According to SevenNet-l3i5 (machine-learned potential), AlIn₆As₆Sb (space group R3m) (remark: without LO-TO splitting) has a highest optical phonon frequency at Γ of 279 cm^-1.